rev-vdW-DF2 gives BH3 adsorbed on the W(110) surface a d_min(B–W), adsorbate B to surface W of 2.28 Å, a d_min(H–W), adsorbate H to surface W of 1.97 Å and a longest B-H bond length in the adsorbate of 1.29 Å.
r2SCAN ΔSCF on r2SCAN+rVV10 geometries predicts that an O atom (bonded to 2 H, and to Mg of the surface; donating an H bond to O) of intact adsorbed H2O on bare MgO(100) surface (surface concentration Γ = 0.71 nm⁻²) has an O 1s core-level binding energy (CLBE, from the surface's pre-adsorption vacuum level, aligned to one measured peak) of 537.91 eV, an oxygen 1s core-electron binding energy shift (ΔCEBE) from the same level in the substrate of 4.04 eV, an initial-state part of BE(O 1s) − BE(substrate O 1s) of 2.55 eV and a relaxation contribution to the O 1s chemical shift with respect to the substrate peak of 1.49 eV.
HSE06 (partly with r2SCAN force constants) + T-matrix and Boltzmann transport gives substitutional Li on the Si site (LiSi) in zinc-blende CSi (neutral charge state, spin moment 3 μB, defect density 1×10²⁰ cm⁻³) (remark: the same calculation in r2SCAN missed its lab check; leaves out scattering by the defect's spin or reorientation; the change in the bonds probably reaches beyond the atoms calculated; from a small supercell, whose images affect the defect strongly) a mean inverse phonon lifetime at 2 THz from defect-induced force-constant changes alone of 0.48 ns⁻¹, a mean inverse phonon lifetime at 3 THz from defect-induced force-constant changes alone of 3.2 ns⁻¹, a mean inverse phonon lifetime at 4 THz from defect-induced force-constant changes alone of 31 ns⁻¹, a mean inverse phonon lifetime at 6 THz from defect-induced force-constant changes alone of 71 ns⁻¹, a mean inverse phonon lifetime at 8 THz from defect-induced force-constant changes alone of 130 ns⁻¹ and a mean inverse phonon lifetime at 12 THz from defect-induced force-constant changes alone of 130 ns⁻¹.
PBEsol on r2SCAN+rVV10 geometries predicts that a shorted capacitor of wurtzite AlN (0001) between Ru(0001) electrodes (12 cation planes thick, hcp Ru strained to fit the film, abrupt single-domain model) (remark: not checked against measurements; sensitive to the k-mesh) has an out-of-plane electric field in the film (negative when opposite to the polarization) of 0.7 MV/cm.
HSE06 predicts that Mn on Ga's site in β-Ga2O3 [C2/m] (charge +1, spin 3/2, on the Ga site with 6 O at a mean 2.00 Å, about Cs symmetry, nucleus: O with 2 Ga at 1.87 Å and 1 Mn at 1.89 Å, 1.89 Å from the atom with the most spin) has an integrated p spin density inside the atomic PAW sphere of 0.007 electrons.
r2SCAN+rVV10 + SOC gives Te vacancy (V_Te) in an unsupported GaTe monolayer (remark: such values missed their lab check) an E(0/-) - E_VBM of 1.31 eV, an E_CBM - E(0/-) of 0.40 eV, a (0/-1) charge transition level relative to the vacuum level of -4.09 eV, an E(-/2-) - E_VBM of 1.92 eV, an E_CBM - E(-/2-) of -0.21 eV and a (-1/-2) charge transition level relative to the vacuum level of -3.49 eV.
rev-vdW-DF2 predicts that a substitutional Mg impurity at a lattice site 4.3 Å beneath the (111) surface of Rh (remark: this method missed its lab check on pure metals) has an energy to replace one rhodium atom with magnesium using the elemental solids as reservoirs of -0.56 eV.
RPBE ΔSCF on r2SCAN+rVV10 geometries predicts that a surface Ru atom (bonded to 9 Ru, and to N of the adsorbate; 0.1 Å above the adsorbate-free surface's top heavy atom; one of 3 alike) beside adsorbed atomic N on adsorbate-free Ru (0001) facet (surface concentration Γ = 0.99 nm⁻²) has a Ru 3d5/2 BE (vs. EF, one-point calibration to experiment) of 279.96 eV and a ruthenium 3d5/2 core-electron binding energy shift (ΔCEBE) from the same level in the substrate of -0.04 eV.
CCSD(T)//PBE0-D3(BJ) predicts that the gas-phase reaction Pt(CH3)2(CO)2 → Pt(CO)2 + C2H6 (remark: not checked against measurements) has a ΔHr(T = 298 K) of -6.8 kJ/mol.
DLPNO-CCSD(T)/CBS//B3LYP-D4 plus ωB97M-V/SMD solvation gives the conversion of H2O2 and Si(GeH3)4 to H2O and Si(GeH3)3(OGeH3) in an aqueous medium (solutes in molecular (undissociated) form, 1 M in pure water, implicit solvation only) (remark: checked against only a few measurements) a free-energy change ΔG from reactants to products at 25 °C of -405.2 kJ/mol.
optB88-vdW//r2SCAN+rVV10 predicts that HfCl4 adsorbed on a full inhibitor layer of trimethoxy(propyl)silane (bound by Si(nPr)(OMe)3 + H* → SiC5H13O2* + CH4O; 2.5 per nm²), less one molecule per cell, on amorphous HfO2 with 6.7×10¹⁴ OH/cm² (A = 1.19 nm² per cell) (remark: not checked against measurements; includes a rearrangement of the surface; one patch of a glass that a learned potential made) has a molecular adsorption energy (negative if bound) of -1.79 eV.
transition-state theory with Eckart tunneling on ωB97M-V//ωB97X-D3(BJ) predicts that the gas-phase ligand-exchange reaction IrH(CO)4 + Al(CH3)3 → Ir(CH3)(CO)4 + AlH(CH3)2 (remark: not checked against measurements) has a log10 of the per-collision reaction probability at 100 °C in the high-pressure limit of -31.4, a log10 of the per-collision reaction probability at 200 °C in the high-pressure limit of -25.9, a log10 of the per-collision reaction probability at 300 °C in the high-pressure limit of -22.3 and a log10 of the per-collision reaction probability at 400 °C in the high-pressure limit of -19.8.
ωB97M-V/SMD//B3LYP-D4 gives the aqueous reaction of water with the SiO2 model cluster Si(OH)3-OSiH3 that breaks the Si–O bond (associative reaction in pure water with 6 more waters included explicitly, alternative to the lowest route found) (remark: this method missed its lab check) a Gibbs free energy barrier at 25 °C (largest rise from the reactants or any preceding minimum) of 78.0 kJ/mol.
r2SCAN on r2SCAN+rVV10 geometries gives a C atom (bonded to 3 H, and to Al of the surface) of intact adsorbed AlMe3 on non-crystalline Al2O3 carrying 7.2 fluorine atoms per nm² of surface (surface concentration Γ = 0.90 nm⁻²) (remark: one small patch, and a learned potential made the glass; the surface is metastable, as it has a lower form; partly dissociated, with a bond stretched by over 18%; at best metastable, as a reacted form is lower; a bond of the surface opens) an atoms-in-molecules (AIM) charge on C in the ground state of -0.62 e, a Bader charge on C in the core-hole state, including the charge of the hole of -1.43 e and a core-hole-induced increase in the adsorbate's Bader electron count (overestimates CT) of 0.14.
ωB97M-V/C-PCM//B3LYP-D4 predicts that the aqueous cleavage of the Si-O bond of SiF3-OAs(OH)2 (a cluster model of arsenic-doped oxide) by acid hydrolysis with H3O⁺ (3 further explicit waters, etchant at 1 mol/L, associative path) (remark: this method missed its lab check; in ωB97M-V/SMD it lies below a neighboring minimum, so is no barrier from that side; probably too high, as the hydronium must stay beside the bond) has a G(TS3, H transfer) − G(isolated reactants) at 25 °C of 65.0 kJ/mol.
ωB97M-V//ωB97X-D3(BJ) gives gaseous ZnEtF (name: ethylfluorozinc) (remark: the ion is at best metastable) a Zn 4s AO contribution to the excess-electron MO (optimized anion) of 44 %, a C 2p AO contribution to the excess-electron MO (optimized anion) of 13 %, a C 2s AO contribution to the excess-electron MO (optimized anion) of 5 %, a proportion of the additional electron's orbital in the relaxed negative ion not described by the free atoms' occupied shells of 31 % and an rms radius of the added electron's orbital at the anion equilibrium geometry of 2.4 Å.
CCSD(T)//ωB97X-D3(BJ) predicts that dissociative electron capture by gaseous TeCl(SH) to form the TeCl⁻ anion and neutral SH (remark: not checked against measurements) has a 0 K thermochemical threshold energy of -0.14 eV.
B3LYP-D4/C-PCM gives the sixth transition state in the aqueous cleavage of the Si-N bond of Si(NHSiH3)2F-NHSiH3 (a cluster model of silicon nitride) by HF with HCl (3 further explicit waters, etchant at 1 mol/L, its parts already together, associative path; at this point: Si-N breaks) a d(Si–N) for the bond to the leaving group of 3.004 Å and a magnitude of the imaginary wavenumber of 74 1/cm.
rev-vdW-DF2//r2SCAN+rVV10 gives 1,3-dimethylimidazol-2-ylidene adsorbed on amorphous SiO2 with 4.1 OH per nm² (not dissociated, surface concentration 0.69E14 cm-2) (remark: the same calculation in r2SCAN+rVV10 missed its lab check; one small patch, and a learned potential made the glass; the surface is metastable, as it has a lower form; at best metastable, as a reacted form is lower in r2SCAN+rVV10) an electronic adsorption energy ΔE_ads, exothermic negative of -1.23 eV.
scalar-relativistic r2SCAN predicts that a pair of neutral Rh and Re atoms in vacuum (lowest-energy spin-unrestricted solution found) has a total spin squared ⟨S²⟩ at an interatomic distance of 0.4 Å of 6.01, a total spin squared ⟨S²⟩ at an interatomic distance of 0.45 Å of 6.01, a total spin squared ⟨S²⟩ at an interatomic distance of 0.5 Å of 6.01, a total spin squared ⟨S²⟩ at an interatomic distance of 0.6 Å of 12, a total spin squared ⟨S²⟩ at an interatomic distance of 0.7 Å of 12 and a total spin squared ⟨S²⟩ at an interatomic distance of 0.8 Å of 6.36.
binary-encounter-Bethe (BEB) theory on Hartree-Fock orbitals with an ωB97M-V threshold gives gaseous ReH (name: rhenium monohydride) (remark: not checked against measurements; Hartree-Fock's electronic state may differ from DFT's) an electron-impact total ionization cross section (TICS) at 50 eV of 6.22 Å², an electron-impact total ionization cross section (TICS) at 70 eV of 6.19 Å², an electron-impact total ionization cross section (TICS) at 100 eV of 5.80 Å², an electron-impact total ionization cross section (TICS) at 200 eV of 4.45 Å², an electron-impact total ionization cross section (TICS) at 500 eV of 2.58 Å² and an electron-impact total ionization cross section (TICS) at 1000 eV of 1.56 Å².
PBEsol (partly with r2SCAN force constants) + T-matrix and Boltzmann transport gives substitutional B on the Al site (BAl) in AlN (charge state 0, 1×10²⁰ defects per cm³) (remark: the same calculation in r2SCAN missed its lab check) an average inverse relaxation time for phonon-defect scattering at 2 THz (mass term only) of 0.045 ns⁻¹, an average inverse relaxation time for phonon-defect scattering at 3 THz (mass term only) of 0.22 ns⁻¹, an average inverse relaxation time for phonon-defect scattering at 4 THz (mass term only) of 0.69 ns⁻¹, an average inverse relaxation time for phonon-defect scattering at 6 THz (mass term only) of 3.7 ns⁻¹, an average inverse relaxation time for phonon-defect scattering at 8 THz (mass term only) of 21 ns⁻¹ and an average inverse relaxation time for phonon-defect scattering at 12 THz (mass term only) of 70 ns⁻¹.
LAK on r2SCAN geometries gives an O atom (bonded to 1 In, 1 Ga and 1 Zn; to 2 In, 1 Ga and 1 Zn without the defect; 2.23 Å from the defect) at an O vacancy holding one H (charge -1; as H on metal; the missing O was bonded to 1 In and 2 Ga; nearest metals Ga at 1.7 Å, Ga at 1.8 Å, In at 2.5 Å, Ga at 3.4 Å and Zn at 3.4 Å) in amorphous InGaZnO4 cooled from the melt at 270 K/ps (remark: such values missed their lab check; a learned potential made the glass; metals trap two of the electrons, and in HSE06 such forms are almost never as stable as charge +1; includes a lasting rearrangement of the glass) a nuclear quadrupole coupling constant C_Q of ¹⁷O of 5.36 MHz.
PBEsol + Boltzmann transport with a constant relaxation time gives C15 HfW2 (relaxed using the r2SCAN functional) (remark: the same calculation in r2SCAN missed its lab check on Hall coefficients for a constant mean free path; the mean Hall coefficient's sign depends on the scattering that is assumed) an initial slope dρ_H/dB of the ordinary Hall resistivity at 295 K (negative if electron-like) of 1.19 ×10⁻¹⁰ m³/C.